First-principles data

| formula | case | theory | remark | E_vac − E_CBM [eV] |
|---|---|---|---|---|
| TiBr2 | sheet | hybrid DFT (HSE06) | - | 4.09 |
| SnSe (tin selenide) | two-dimensional (2D) nanosheet, +2.25% biaxial strain in its plane | HSEsol | - | 3.50 |
| SnPtSe4 | sheet | DFT (PBE) | - | 4.66 |
| AlSe | sheet | PBEsol+D3(BJ) | - | 3.54 |
| HfSnS4 | sheet, on the lattice of TiSnS4 | DFT (PBE) | - | 6.20 |
| ordered InSe0.5S0.5 | two-dimensional (2D) nanosheet, +1.5% biaxial strain in its plane | RPBE | doubtful | 4.40 |
| GaTe (gallium telluride) | two-dimensional (2D) nanosheet | DFT (PBE) | - | 3.88 |
| InSe (indium monoselenide) | two-dimensional (2D) nanosheet | DFT (PBEsol) | - | 4.37 |